Simulation summary

Rb2HfCl6 (rubidium hafnium chloride) (space group #148) by r2SCAN+D3(BJ)-ATM => orientationally averaged electronic relative permittivity εr,∞ 2.834, long-wavelength index of refraction (isotropic average) 1.683, birefringence (ne − no) 0.000
Al5N2As2Sb (space group #160) by r²SCAN => mean density of states in a window of roughly ±0.2 eV centred on EF 0.120 states/eV per atom
WMoSn (space group I4/mmm), -0.5% biaxial strain in the (001) plane by r²SCAN (remark: without LO-TO splitting) => ω_max(Γ) 254 cm⁻¹
Au3Ag4 (space group #71), ε_[010] = +3.6%, uniaxial by EAM (force field) => strain energy 3.482 meV/atom, uniaxial tensile stress (negative in compression) 1.881 GPa